Computed values

Calculations on SnSi4O9 (C2) with HISS yield a Debye temperature (elastic) of 644.6 K.